DFT results

AlInP2 (P-4m2); PET-OMAD-S (machine-learned potential); atomic volume 23 Å³/atom
WTaAl2 (P4/mmm); PET-OMAD-S (machine-learned potential); atomic volume 16 Å³/atom
AuTa (P4/mmm); DFT-PBEsol; atomic volume 17 Å³/atom
AgCuAl3 (P3m1); DFT (LDA); atomic volume 16 Å³/atom